First-principles data

ClScTe, 2D form
functional: DFT-LDA
hole eff. mass (directional harmonic avg.): 1.511 m0

BiLaO6Sc2 (No. 155)
functional: DFT (PBE)
calculated direct band gap: 1.891 eV

GeNi2Si (No. 26)
functional: MACE-MPA-0 (machine-learned potential)
mean atomic volume: 12.9 Å3/atom

Cd2SeTe (No. 156), +0.8% biaxial strain parallel to (0001)
functional: bond-order (force field)
frequency of the lowest Γ-point optical mode (negative values denote imaginary frequencies): 56.24 cm^-1

anti-CdCl2-type dicesium oxide, -2.25% biaxial strain parallel to (0001), zero out-of-plane strain
functional: r2SCAN meta-GGA
calculated energy gap: 1.50 eV
measured: unstrained Cs2O (R-3m): band gap 2.0 eV

B4Rh5 (No. 194), uniaxial strain ε = +2% along [11-20]
functional: DFT (PBEsol)
calculated energy gap: 0.00 eV

spinel nickel thioindate
functional: DFT (PBEsol)
net spin moment: 0.18 μ_B/atom

As4InVZn2 (No. 82)
functional: DFT (PBE)
calculated energy gap: 0.00 eV

CoNb2O8V (No. 35)
functional: PBE+U
formation energy from the elements: -2.58 eV/atom

cubic LaFeO3 (Pm-3m)
functional: AM05
net spin moment: 0.55 μ_B/atom
measured: LaFeO3 (orthorhombic perovskite, Pnma): saturation moment per atom 0.0088 μB (single crystal, in a saturating field, weak ferromagnetic moment of canted antiferromagnet)

titanium orthosilicate (No. 3)
functional: rigid-ion Morse (force field)
frequency of the lowest Γ-point optical mode (negative values denote imaginary frequencies): 31.94 cm^-1

InO3Sc (No. 155)
functional: MACE-MPA-0 (machine-learned potential)
formation energy from the elements: -2.68 eV/atom

TlIn2P3 (P3m1), +4.5% uniaxial strain along [1-100], other dimensions held
functional: r2SCAN meta-GGA
calculated energy gap: 0.00 eV

MgO8Sc4Zn (No. 216), uniaxial strain ε = +2.4% along [001]
functional: GLLB-SC
average electron effective mass: 0.56 m0

O6PbRuSr2 (No. 87)
functional: DFT (PBE)
net spin moment: 0.22 μ_B/atom

Ge2O4SnZn (No. 107)
functional: r2SCAN meta-GGA
calculated energy gap: 0.89 eV

CaSrSn2O6 (P4/mmm)
functional: SevenNet-0 (machine-learned potential)
frequency of the lowest Γ-point optical mode (negative values denote imaginary frequencies): -121.8 cm^-1

CoPtRuSi6 (No. 107)
functional: MACE-MPA-0 (machine-learned potential)
formation energy from the elements: -0.41 eV/atom

BaCdAsF (P4/nmm), +3% uniaxial strain along [001]
functional: rev-vdW-DF2
mean atomic volume: 24.3 Å3/atom

tetragonal pentatantalum trisilicide, +0.8% biaxial strain parallel to (001)
functional: DFT (PBEsol)
electronic DOS in a window of about ±0.4 eV centered on the Fermi energy: 0.379 states/eV per atom
strain energy per atom: 2.675 meV/atom
avg. in-plane stress (+ = tension): 3.422 GPa

AlO4ScZn (No. 160), +1% biaxial strain parallel to (0001)
functional: MACE-MPA-0 (machine-learned potential)
mean atomic volume: 11.3 Å3/atom

NiAg2Cu4 (I4mm), -3% biaxial strain in the (001) plane
functional: EAM (force field)
strain energy per atom: 4.408 meV/atom
avg. in-plane stress (+ = tension): -1.983 GPa

zirconium(IV) selenide (No. 225)
functional: DFT-LDA
remark: doubtful
electronic DOS in a window of about ±0.2 eV centered on the Fermi energy: 0.512 states/eV per atom

NiAs-type molybdenum mononitride (No. 194), +0.75% biaxial strain parallel to (0001)
functional: DFT (PBEsol)
lattice parameter a: 2.854 Å
c lattice constant: 5.615 Å
density: 9.220 g/cm³
average nearest-neighbor distance: 2.165 Å
min. N–1NN distance: 2.165 Å
longest center-to-vertex distance in the N coordination polyhedron: 2.165 Å
measured: unstrained MoN (phase not stated): density 9180 kg/m³